r²SCAN predicts that monoclinic ZnHfO₃ (No. 7) has a net spin moment of 0.00 μB per atom.
r²SCAN gives the orthorhombic Sc₃CoC₄(112) surface (No. 71) a surface energy of 1.66 J/m².
r²SCAN+rVV10 predicts that monoclinic Ti₂MoAs₅ (No. 8) has a D_calc of 6.77 g/cm^3, a formation energy with respect to competing phases of 44 meV per atom, an E_coh of 4.52 eV/atom and a N(EF) of 0.22 per eV per atom.
r²SCAN+rVV10 predicts that orthorhombic Cr₃OsO₆F₂ (No. 18) has a maximum atomic magnetic moment μ_max of 2.33 μ_B, a magnetisation μ0M of 0.57 T and an energy of the lowest non-ferromagnetic order relative to the ferromagnetic state of -126 meV per magnetic atom.
derived from the RPA on the spins' coupling (on r²SCAN+U's orbitals) gives orthorhombic FeWBr₃Cl₃ (No. 51) an EFM − E_AFM for the lowest antiparallel configuration (RPA) of 274 meV per magnetic atom.
r²SCAN gives orthorhombic GdLuO₃ (No. 62) a maximum atomic magnetic moment μ_max of 6.85 μ_B, a magnetisation μ0M of 0.00 T and an energy of the lowest non-ferromagnetic order relative to the ferromagnetic state of -1 meV per magnetic atom.
r²SCAN+rVV10 gives Ti2WO7 (P21) an average volume per atom of 12.4 A^3/atom.
HSE06 predicts that monoclinic Ca₂AlVO₆ (No. 4) has a theoretical Eg of 3.09 eV.
r²SCAN+U gives orthorhombic InVO₃ (No. 73) a theoretical smallest direct band-gap energy Eg,dir of 1.21 eV.
r²SCAN+U gives triclinic MnRuF₅ (No. 2) an E_f of -2.31 eV/atom.
r²SCAN+rVV10 gives Cr2SiOSe4 (Pmma) a D_calc of 4.39 g/cm^3, a formation energy with respect to competing phases of 304 meV per atom, an E_coh of 4.13 eV/atom and a N(EF) of 0.30 per eV per atom.
r²SCAN predicts that NdCrOTe (P4/nmm) has an average volume per atom of 20.8 A^3/atom.
r²SCAN predicts that rhombohedral Ca₄Ru₃SbO₁₄ (No. 166) has a G-modulus of 97 GPa and a Young's modulus of elasticity of 243 GPa.
r²SCAN+rVV10 predicts that orthorhombic Mg₂Cr₂S₅ (No. 25) has a D_calc of 3.16 g/cm^3, a formation energy with respect to competing phases of 24 meV per atom and an E_coh of 4.27 eV/atom.
a test of r²SCAN+U's magnetic order (no splitting calculated) predicts that trigonal Zn₂Mn₂Nb₂O₉ (No. 165) has an average altermagnetic splitting ⟨ΔE⟩ from HSE06 of 0.000 eV.
r²SCAN predicts that monoclinic BaRh₂Ge₂As₄ (No. 4) has an E_f of -0.57 eV/atom.